Computed values

DFT-r2SCAN predicts that the (11-21) surface of Ti2Mn3Si (P63/mmc) has a surface energy of 2.20 J/m2. DFT-r2SCAN gives the (112) surface plane of AlCoFe6 (P4/mmm, No. 123) a surface energy of 2.41 J/m2. DFT-r2SCAN predicts that the (111) surface plane of L12 Ni3Mn (Pm-3m, No. 221) has a surface energy of 2.19 J/m2. DFT-PBEsol predicts that the (110) surface plane of Al2PtLi (Fm-3m, No. 225) has a surface energy of 1.35 J/m2. r2SCAN+rVV10 gives the (0001) surface plane of Sn2Te3 (P-31m, No. 162) a surface energy of 0.14 J/m2. DFT-r2SCAN predicts that the (011) surface plane of Ga6Fe6Y (Immm, No. 71) has a surface energy of 1.85 J/m2. DFT-r2SCAN predicts that the (100) surface of Ba2HfTiO6 (P4mm) has a surface energy of 1.38 J/m2. DFT-r2SCAN predicts that the (110) surface plane of GaPt2LaSi (P4/nmm, No. 129) has a surface energy of 1.35 J/m2. DFT-r2SCAN predicts that the (112) surface plane of ThNd2Si4 (Immm, No. 71) has a surface energy of 1.01 J/m2. r2SCAN+rVV10 gives the (110) surface of zinc-blende BeSe (F-43m) a surface energy of 0.72 J/m2. DFT-r2SCAN gives the (103) surface of Zr2Si (I4/mcm) a surface energy of 2.25 J/m2. DFT-r2SCAN predicts that the (11-2) surface plane of NiThGe3 (P2/m, No. 10) (spin polarisation off) has a surface energy of 0.95 J/m2. r2SCAN+rVV10 gives the (11-22) surface of BI3 (P63/m) a surface energy of 0.13 J/m2. DFT-r2SCAN gives the (112) surface plane of Hg2Ag7Mg3 (P4/mmm, No. 123) a surface energy of 0.82 J/m2. DFT-r2SCAN predicts that the (102) surface plane of SnAu2MgS4 (P-42m, No. 111) (remark: perhaps lowered by a distortion) has a surface energy of 0.20 J/m2. DFT-r2SCAN gives the (110) surface plane of FeMnB (C2/m, No. 12) a surface energy of 2.38 J/m2. DFT-r2SCAN predicts that the (11-21) surface plane of Al2NiHf6 (P-62m, No. 189) (spin polarisation off) has a surface energy of 2.00 J/m2. DFT-r2SCAN predicts that the (151) surface plane of Pd5Mn (Cmmm, No. 65) has a surface energy of 1.69 J/m2. DFT-r2SCAN gives the (100) surface plane of cubic spinel V2CdO4 a surface energy of 1.21 J/m2. DFT-r2SCAN gives the (10-12) surface of LaMg2Bi2 (P-3m1) a surface energy of 0.43 J/m2. r2SCAN+rVV10 predicts that the (114) surface plane of Fe2MnB4 (Immm, No. 71) has a surface energy of 2.55 J/m2. DFT-r2SCAN predicts that the (010) surface plane of vaterite-type gadolinium orthoborate (C2/c, No. 15) has a surface energy of 0.86 J/m2. DFT-r2SCAN gives the (130) surface plane of Al2Ta3Si4 (C2, No. 5) a surface energy of 2.27 J/m2. DFT-r2SCAN predicts that the (20-1) surface of Sc8As4Se3 (C2/m) has a surface energy of 0.68 J/m2.